First-principles data

formula, case, method, remark, Ga 2p BE shift vs. mean Ga BE of the defect-free film [eV]
amorphous In-Ga oxide (In:Ga = 3:1), "Ga atom (neighbours O at 1.81, 1.85 and 1.86 Å; H at 1.64 Å; nearest metal In at 3.07 Å; 1.63 Å from the defect) at an O vacancy holding one H (charge -1; as H on metal; the missing O was bonded to 3 In and 1 Ga; nearest metals Ga at 1.6 Å, In at 2.3 Å, In at 2.6 Å, In at 3.0 Å and In at 3.6 Å)", r²SCAN ΔSCF, "not checked against measurements; a learned potential made the glass; it may ionize in a larger cell; metals trap two of the electrons, and in HSE06 such forms are almost never as stable as charge +1; without the cell's charged background, about 0.2 eV higher per unit of positive charge", 0.05